Within r²SCAN, tetragonal In$_3$Rb (P4/mmm, No. 123) is found to have a volume of 44.6 Å³ per atom.

trigonal VO$_2$H$_2$ (P$\bar{3}$m1, No. 164) was studied in r2SCAN+U, where its volume equals 8.4 Å³ per atom.

KMgSb (P4/nmm) was studied in G0W0@r2SCAN (with r2SCAN's spin-orbit coupling added), where its calculated min. direct gap (G0W0, incl. SOC) equals 2.29 eV and its calculated difference between the direct and fundamental band gaps (G0W0+SOC) equals 0.01 eV.

Within r²SCAN, cubic HfSrF$_6$ (Fm$\bar{3}$m, No. 225) is found to have a crystallographic density D$_x$ of 3.66 g cm⁻³, a formation energy with respect to competing phases of 51 meV atom⁻¹ and an E$_{coh}$ of 5.81 eV atom⁻¹.

Within r2SCAN+rVV10, orthorhombic Mo$_2$Sb$_3$P$_2$ (Imm2, No. 44) is found to have a magnetic moment per atom of 0.00 μB/atom.

Within r²SCAN, CaMn2N2 (P-3m1) is found to have a crystallographic density D$_x$ of 4.68 g cm⁻³ and an E$_{coh}$ of 4.36 eV atom⁻¹.

hexagonal CaGe$_8$ (P6$_3$mc, No. 186) was studied in r²SCAN, where its magnetic moment per atom equals 0.00 μB/atom.

trigonal Sc$_2$LaN$_3$ (P$\bar{3}$, No. 147) was studied in r²SCAN, where its formation enthalpy equals -1.85 eV atom⁻¹.

tetragonal Cr$_2$W (I4/mmm, No. 139) was studied in r²SCAN, where its magnetic moment per atom equals 0.00 μB/atom.

Within GGA-PBEsol, tetragonal OsCoTi$_3$ (I4mm, No. 107) is found to have a bulk modulus B$_0$ of 197 GPa.

GaCrGeS5 (P1) was studied in r2SCAN+rVV10, where its formation energy with respect to competing phases equals 17 meV atom⁻¹.

Within r2SCAN+rVV10, tetragonal AlMgSb (P4/nmm, No. 129) is found to have a volume of 22.2 Å³ per atom.